According to r²SCAN on HSE06 geometries, the P_Si-B_C associate in 3C-SiC (3C polytype, charge +1, spin 1/2, about Cs symmetry, nucleus: Si with 3 C at 1.89 Å and 1 B at 1.95 Å, 1.95 Å from the atom with the most spin) (remark: probably depends on the cell's size; the isotropic part lacks core polarization) has a ²⁹Si isotropic hyperfine coupling constant of 18.5 MHz and a ²⁹Si anisotropic HFCC A_aniso (A∥ = A_iso + 2A_aniso) of 0.63 MHz.